DFT results

Within r2SCAN+rVV10, TaW$_7$ (P4/mmm) is found to have a magnetic moment per atom of 0.0 μB per atom.
Within r2SCAN meta-GGA, ScTaN2 (R-3m) is found to have a magnetic moment per atom of 0.0 μB per atom.
MnFe$_6$Ge (Cmmm) was studied in r2SCAN meta-GGA, where its magnetic moment per atom equals 1.3 μB per atom.
Ca$_4$GaSi$_3$ (Pmm2) was studied in r2SCAN+rVV10, where its magnetic moment per atom equals 0.0 μB per atom.
B20 RuSi was studied in HSE06 hybrid DFT, where its magnetic moment per atom equals 0.0 μB per atom.
Within r2SCAN meta-GGA, Ba$_2$PtIn$_3$ (Cm) is found to have a magnetic moment per atom of 0.0 μB per atom.
Ba$_2$Pd(AsO$_4$)$_2$ (C2/m) was studied in r2SCAN meta-GGA, where its magnetic moment per atom equals 0.0 μB per atom.
ordered CdSn$_{0.5}$Si$_{0.5}$As$_2$ (I$\bar{4}$) was studied in HSE06 hybrid DFT, where its magnetic moment per atom equals 0.0 μB per atom.
ZrTi2C (Cmmm) was studied in r2SCAN meta-GGA, where its magnetic moment per atom equals 0.0 μB per atom.
Within r2SCAN meta-GGA, GaThSbO$_6$ (P312) is found to have a magnetic moment per atom of 0.0 μB per atom.
Lu$_3$P$_2$Se (P$\bar{3}$m1) was studied in r2SCAN meta-GGA, where its magnetic moment per atom equals 0.0 μB per atom.
NaOCN (R3m) was studied in HSE06+D3, where its magnetic moment per atom equals 0.0 μB per atom.